{"formula": "(100)-oriented InIr2Zr surface", "sg": "I4/mmm, tetragonal", "case": "8.6 Å thick film", "xc": "DFT (r2SCAN)", "surface energy [J/m²]": 2.02}
{"formula": "(10-10)-oriented PbCuY surface", "sg": "P63mc, hexagonal", "case": "11.8 Å thick film", "xc": "hybrid DFT (HSE06)", "remark": "doubtful: it includes the strain energy of another functional's geometry", "surface energy [J/m²]": 1.37}
{"formula": "(110)-oriented YLa4Se5 surface", "sg": "I4/mmm, tetragonal", "case": "11.9 Å thick film", "xc": "vdW-DF2", "remark": "doubtful: it includes the strain energy of another functional's geometry", "surface energy [J/m²]": 0.47}
{"formula": "(11-20)-oriented CuNi5 surface", "sg": "P-6m2, hexagonal", "case": "6.1 Å thick film", "xc": "DFT (PBEsol)", "surface energy [J/m²]": 2.56}
{"formula": "(11-20)-oriented SrLi4As2 surface", "sg": "R-3m, rhombohedral", "case": "6.6 Å thick film", "xc": "HISS", "remark": "doubtful: it includes the strain energy of another functional's geometry", "surface energy [J/m²]": 0.88}
{"formula": "(100)-oriented GaIn2Sc2N5 surface", "sg": "C2/m, monoclinic", "case": "4.6 Å thick film", "xc": "DFT (PBEsol)", "surface energy [J/m²]": 2.46}
{"formula": "(100)-oriented MoNb8 surface", "sg": "I4/mmm, tetragonal", "case": "9.8 Å thick film", "xc": "DFT (r2SCAN)", "surface energy [J/m²]": 2.49}
{"formula": "(0001)-oriented AlCu2Ni3 surface", "sg": "P-3m1, trigonal", "case": "6.2 Å thick film", "xc": "PET-OMat-S (machine-learned potential)", "surface energy [J/m²]": 1.92}
{"formula": "Ga2NP", "sg": "Pmc21", "case": "(110) surface, 15.2 Å film", "xc": "r²SCAN+D3(BJ)-ATM", "surface energy [J/m²]": 0.89}
{"formula": "(101)-oriented Ti2Y2O5S2 surface", "sg": "I4/mmm, tetragonal", "case": "11.1 Å thick film", "xc": "PET-OMAD-S (machine-learned potential)", "surface energy [J/m²]": 0.99}
{"formula": "(101)-oriented Ru5Nb2Ti3 surface", "sg": "P4/mmm, tetragonal", "case": "12.0 Å thick film", "xc": "HISS", "remark": "doubtful: it includes the strain energy of another functional's geometry", "surface energy [J/m²]": 2.97}
{"formula": "(10-10)-oriented Al4NiPt2 surface", "sg": "R-3m, rhombohedral", "case": "3.6 Å thick film", "xc": "hybrid DFT (HSE06)", "remark": "doubtful: it includes the strain energy of another functional's geometry", "surface energy [J/m²]": 1.80}
{"formula": "(001)-oriented Ti4MgO8 surface", "sg": "F-43m, cubic", "case": "12.6 Å thick film", "xc": "DFT (PBEsol)", "surface energy [J/m²]": 0.70}
{"formula": "(100)-oriented HgCd4S4Te surface", "sg": "Imm2, orthorhombic", "case": "6.4 Å thick film", "xc": "hybrid DFT (HSE06)", "surface energy [J/m²]": 0.33}
{"formula": "UAsS", "sg": "I4/mmm", "case": "(100) surface, 7.6 Å film", "xc": "CHGNet 0.3.0 (machine-learned potential)", "surface energy [J/m²]": 0.49}
{"formula": "LaPtPdIn", "sg": "R3m", "case": "(11-20) surface, 4.6 Å film", "xc": "HSE12s+SOC", "remark": "doubtful: it includes the strain energy of another functional's geometry", "surface energy [J/m²]": 1.08}